r²SCAN gives LaAl(PO4)2 [P-3, no. 147] an average vibrational frequency of the lanthanum atoms of 108 cm⁻¹, an average vibrational frequency of the aluminum atoms of 430 cm⁻¹, an average vibrational frequency of the phosphorus atoms of 663 cm⁻¹ and an average vibrational frequency of the oxygen atoms of 528 cm⁻¹.
r²SCAN predicts that Sc6Ru5Si (scandium ruthenium silicide) [Cmmm, no. 65] has an a-axis resistivity at 300 K of 14 μΩ cm, a b-axis resistivity at 300 K of 17 μΩ cm and a c-axis resistivity at 300 K of 9.1 μΩ cm.
r²SCAN gives lithium hafnate [C2/c, no. 15] a V/N of 9.9 Å3/atom.
r2SCAN+rVV10 and r2SCAN gives InSe3 (indium selenide) [P1, no. 1] (remark: signs depend on the cell's orientation) an e21 of -0.16 C/m2, an e22 of 0.07 C/m2, an e23 of 0.55 C/m2, an e24 of -0.08 C/m2, an e25 of 0.09 C/m2 and an e26 of -0.02 C/m2.
r²SCAN gives BeCdGe2As4 [I-4, no. 82] a constant-volume temperature coefficient of the bandgap at 300 K of -0.27 meV/K, an electron-phonon zero-point renormalization of the band gap (fixed lattice) of -41 meV and a vibrational correction to the static bandgap at 300 K without lattice expansion of -99 meV.
r²SCAN gives alpha-pentalithium gallate (absolute temperature 600 K) a 3rd-order/2nd-order force ratio in percent for thermal displacements with classical statistics of 29, a percentage contribution of four-phonon processes to the scattering of heat-carrying phonons of 7 and an off-diagonal contribution to lattice thermal conductivity in percent of 33.
r²SCAN predicts that RuP3O9 [C2/c, no. 15] has a magnetization M of 0.00 μ_B/atom.
r²SCAN predicts that yttrium scandate [R-3, no. 148] (absolute temperature 600 K) has an ω at 50% κph accumulation of 70 cm⁻¹ and an ω at 90% κph accumulation of 219 cm⁻¹.
r2SCAN and r2SCAN+rVV10 predicts that BaSrTeSe [R3m, no. 160] (remark: signs depend on the cell's orientation) has an electro-optical coefficient r51 of 0.29 pm/V, an electro-optical coefficient r13 of 0.27 pm/V, an electro-optical coefficient r22 of -0.17 pm/V and an electro-optical coefficient r33 of 0.12 pm/V.
r²SCAN predicts that BaSnN2 (barium tin nitride) [I-42d, no. 122] (remark: signs depend on the cell's orientation) has an e14 of 0.40 C/m2 and an e36 of 1.71 C/m2.
r2SCAN+SOC gives holes in the valence band of teepleite (Na2[B(OH)4]Cl) (remark: The holes are so heavy that they may hop rather than move in bands, which the calculation assumes) a thermoelectric power at 300 K and a carrier density of 1e+18 cm⁻³ of 731 μV/K, a thermoelectric power at 300 K and a carrier density of 1e+19 cm⁻³ of 533 μV/K, a thermoelectric power at 300 K and a carrier density of 1e+20 cm⁻³ of 336 μV/K and a thermoelectric power at 300 K and a carrier density of 1e+21 cm⁻³ of 146 μV/K.
r2SCAN+SOC predicts that holes in the valence band of CdSnSbAs [I212121, no. 24] (remark: The undoped crystal's own electrons and holes change the coefficient by 10 μV/K or more up to 10¹⁹ per cm³ at 300 K, up to 10¹⁹ at 600 K and up to 10²⁰ at 900 K, and the second set's often at heavier doping and lower temperature too. Those values, of which some even have their sign reversed, hang on the gap, and on giving electrons and holes the same relaxation time. r2SCAN usually makes a gap too narrow. HSE06 gives these bands a gap of 0.01 eV) has a thermoelectric power at 600 K and a carrier density of 1e+18 cm⁻³ of -57 μV/K, a thermoelectric power at 600 K and a carrier density of 1e+19 cm⁻³ of 74 μV/K, a thermoelectric power at 600 K and a carrier density of 1e+20 cm⁻³ of 149 μV/K and a thermoelectric power at 600 K and a carrier density of 1e+21 cm⁻³ of 66 μV/K.